Calculated properties

## La₄RhPSe₂ (P2/m)
r2SCAN+rVV10 results
per-atom electron population of the occupied P(3p) states: 3.8
centre of gravity of the occupied P 3p states with respect to the Fermi energy: -2.57 eV
per-atom electron population of the occupied Se(4p) states: 4.5
centre of gravity of the occupied Se 4p states with respect to the Fermi energy: -4.00 eV

## C₈H₁₇N₃O₄S₂ (P2₁)
r2SCAN+rVV10 results
per-atom electron population of the occupied N(2p) states: 3.4
VBM-referenced center of mass of the occupied N 2p partial DOS: -4.22 eV
per-atom electron population of the occupied S(3p) states: 1.5
VBM-referenced center of mass of the occupied S 3p partial DOS: -6.06 eV

## NaMgRuCl₆ (P-31c)
r2SCAN results
per-atom electron population of the occupied Ru(4d) states: 6.5
VBM-referenced center of mass of the occupied Ru 4d partial DOS: -2.31 eV
per-atom electron population of the occupied Cl(3p) states: 5.5
VBM-referenced center of mass of the occupied Cl 3p partial DOS: -3.33 eV

## Ti₄AlN₂ (Cmcm)
r2SCAN results
per-atom electron population of the occupied Ti(3d) states: 2.8
centre of gravity of the occupied Ti 3d states with respect to the Fermi energy: -2.42 eV
per-atom electron population of the occupied Al(3p) states: 2.5
centre of gravity of the occupied Al 3p states with respect to the Fermi energy: -2.56 eV
per-atom electron population of the occupied N(2p) states: 4.1
centre of gravity of the occupied N 2p states with respect to the Fermi energy: -5.24 eV

## AgAu7In2Bi2 (C2/m)
r2SCAN results
per-atom electron population of the occupied In(5p) states: 2.0
centre of gravity of the occupied In 5p states with respect to the Fermi energy: -3.44 eV
per-atom electron population of the occupied Bi(6s) states: 1.9
centre of gravity of the occupied Bi 6s states with respect to the Fermi energy: -10.93 eV
per-atom electron population of the occupied Bi(6p) states: 3.2
centre of gravity of the occupied Bi 6p states with respect to the Fermi energy: -3.16 eV

## LaCoNi₂ (R-3m)
r2SCAN results
per-atom electron population of the occupied Ni(3d) states: 8.8
centre of gravity of the occupied Ni 3d states with respect to the Fermi energy: -2.17 eV

## AlSbO₃ (R-3)
r2SCAN+rVV10 results
per-atom electron population of the occupied O(2p) states: 5.1
VBM-referenced center of mass of the occupied O 2p partial DOS: -3.41 eV

## ScZrGe (I4/mmm)
r2SCAN results
per-atom electron population of the occupied Ge(4p) states: 3.3
centre of gravity of the occupied Ge 4p states with respect to the Fermi energy: -2.67 eV

## ZrFe₄Zn (F-43m)
r2SCAN results
per-atom electron population of the occupied Zr(4d) states: 3.4
centre of gravity of the occupied Zr 4d states with respect to the Fermi energy: -2.34 eV
per-atom electron population of the occupied Fe(3d) states: 6.8
centre of gravity of the occupied Fe 3d states with respect to the Fermi energy: -2.40 eV
per-atom electron population of the occupied Zn(3d) states: 9.9
centre of gravity of the occupied Zn 3d states with respect to the Fermi energy: -7.23 eV

## Zr₁₃Pt₂ (P-1)
r2SCAN results
per-atom electron population of the occupied Zr(4d) states: 3.1
centre of gravity of the occupied Zr 4d states with respect to the Fermi energy: -1.48 eV
per-atom electron population of the occupied Pt(5d) states: 8.8
centre of gravity of the occupied Pt 5d states with respect to the Fermi energy: -4.18 eV

## PtTe₂I (C2/m)
r2SCAN+rVV10 results
per-atom electron population of the occupied I(5p) states: 5.3
centre of gravity of the occupied I 5p states with respect to the Fermi energy: -1.91 eV

## ScZrCo (Cmc2₁)
r2SCAN results
per-atom electron population of the occupied Sc(3d) states: 1.8
centre of gravity of the occupied Sc 3d states with respect to the Fermi energy: -1.46 eV
per-atom electron population of the occupied Zr(4d) states: 3.3
centre of gravity of the occupied Zr 4d states with respect to the Fermi energy: -1.87 eV
per-atom electron population of the occupied Co(3d) states: 7.9
centre of gravity of the occupied Co 3d states with respect to the Fermi energy: -2.09 eV